Computed values

compound; case; theory; remark; result
BH3* + Br* → BH2* + HBr* step on the (110) surface of Mo; -; r²SCAN+rVV10//rev-vdW-DF2; not checked against measurements; reaction energy (each species adsorbed separately) 2.49 eV
amorphous SiO2 with 4.1 OH/nm²; "reaction O-H* + HfCpCl3 → O-Hf(C5H5)Cl2* + HCl (HfCpCl3 = trichloro(cyclopentadienyl)hafnium) at a full inhibitor layer of acetic acid (bound by AcOH + OH* → C2H3O2* + H2O; 3.4 per nm²), 1.45 nm² cell"; rev-vdW-DF2//r²SCAN+rVV10; "not checked against measurements; one patch of a glass that a learned potential made; the slab has a lower form"; reaction energy (from the separated reactants to the adsorbed products) 0.79 eV
amorphous Si3N4, surface groups: 4.3 NH2/nm² + 4.3 NH/nm²; reaction imidazole → N2C3H3* + H* (by N-H scission, opening one of the surface's Si-N bonds), 1.16 nm² cell; optB88-vdW//r²SCAN+rVV10; "not checked against measurements; its edge-sharing tetrahedra may be unusually reactive; one patch of a glass that a learned potential made; the slab has a lower form"; reaction energy (from the separated reactants to the adsorbed products, with the surface annealed) -0.78 eV
the reaction H2O* + O* → 2 OH* on Ru(10-15); -; r²SCAN+rVV10//rev-vdW-DF2; not checked against measurements; reaction energy (each species adsorbed separately) -0.48 eV